| compound | system | theory | remark | Ru 3d5/2 core-level binding energy relative to E_F (calibrated against one experimental peak) [eV] | ΔBE(Ru 3d5/2) vs. the substrate peak [eV] |
|---|---|---|---|---|---|
| Ru(0001), with a full layer of H in fcc hollows | surface Ru atom (bonded to 2 H and 9 Ru, and to O of the adsorbate; level with the adsorbate-free surface's top heavy atom; one of 3 alike) beside reacted acetone (turned into C3H7O (with H from the slab, on Ru)), coverage 0.99 per nm² | PBEsol ΔSCF on r²SCAN+rVV10 geometries | other products may be lower | 279.99 | 0.00 |